DFT results

Q: What does HSE06 hybrid DFT give for Y2MnZrS6 (R3) (-1.6% biaxial strain in the (10-10) plane)?
A: The net magnetic moment is 0.50 μB per atom.

Q: What does r2SCAN+D3(BJ) give for Ta2WS2Se4 (P3m1)?
A: The reflectance at 589 nm is 28.41 %, the refractive index at 589 nm is 3.214, the extinction coefficient at 589 nm is 0.449, the refractive index at 193 nm is 2.223 and the extinction coefficient at 193 nm is 2.180.

Task: estimate the r2SCAN+rVV10 result for SnMoSe4 (Cm) (at 2 gigapascals).
Answer: volume 22.3 Å³ per atom

Q: What does revTPSS give for Ag2ScAlSTe3 (P1)?
A: The theoretical band gap is 1.39 eV.

Q: What does PET-OMAD-S+D3(BJ) (machine-learned potential) give for C8H6N2O2Se4 (P-1)?
A: The volume is 11.8 Å³ per atom.

Task: estimate the r2SCAN meta-GGA result for Sr2PtCu (P6_3/mmc) (-1.5% (0001) biaxial strain).
Answer: lattice constant a 4.298 Å, lattice constant c 15.73 Å, density 5.727 g/cm³, mean distance to the nearest neighbour 2.825 Å, shortest distance from Pt to its first shell of neighbours 2.481 Å and longest distance from Pt to its first shell of neighbours 2.481 Å

Q: What does HSE06 hybrid DFT give for MgZrGa6 (C2/m) (C2/m order)?
A: The density of states within about 0.4 eV of the Fermi level is 0.326 states/eV per atom.

Q: What does HSE06 hybrid DFT give for Cs2SiS3 (C2/m) (uniaxial strain ε = +2% along [100])?
A: The lattice constant a is 14.22 Å, the lattice constant b is 7.205 Å, the lattice constant c is 10.18 Å, the density is 3.105 g/cm³, the mean distance to the nearest neighbour is 2.576 Å and the shortest distance from S to its first shell of neighbours is 2.073 Å.

Q: What does r2SCAN meta-GGA give for HfCoGe (Pnma) (+4.5% biaxial strain in the (010) plane, other dimensions held)?
A: The mean distance to the nearest neighbour is 2.531 Å, the shortest distance from Co to its first shell of neighbours is 2.433 Å and the longest distance from Co to its first shell of neighbours is 2.585 Å.

Q: What does PBEsol+D3(BJ) give for ordered BaS0.5Te0.5 (P4/nmm)?
A: The volume is 39.2 Å³ per atom.

Task: estimate the HISS result for HfZrV6Ge4 (Amm2) (-1.2% (001) biaxial strain) (remark: doubtful: the average over energy may be far from the value at the Fermi level itself, and can even change the other way).
Answer: density of states within about 0.4 eV of the Fermi level 0.252 states/eV per atom

Task: estimate the r2SCAN meta-GGA result for VFePd4 (Cmmm) (remark: doubtful).
Answer: density of states within about 0.4 eV of the Fermi level 0.642 states/eV per atom, shear modulus (Hill average) 73.82 GPa, Young's modulus (Hill average) 194.0 GPa, largest spin moment on one atom 3.334 μB, Poisson's ratio (Hill average) 0.314 and longitudinal speed of sound in a polycrystal 5.141 km/s

Q: What does AM05 give for Ag2CdSiS2Se2 (C2) ((001)-plane biaxial strain: +1.6%, cell clamped out of plane)?
A: The theoretical smallest direct gap is 0.730 eV.

Q: What does PET-MAD-S 1.6 (machine-learned potential) give for Al4NP2As (P3m1)?
A: The shear modulus (Hill average) is 45.55 GPa, the Young's modulus (Hill average) is 117.4 GPa, the elastic constant C11 is 144.0 GPa, the elastic constant C12 is 69.10 GPa, the elastic constant C13 is 52.60 GPa and the elastic constant C33 is 197.7 GPa.

Q: What does HSE06+D3 give for C6H6IN (P2_1/m)?
A: The theoretical smallest direct gap is 4.712 eV.

Task: estimate the DFT (PBEsol) result for BeCd5Te6 (P3m1).
Answer: theoretical band gap 0.83 eV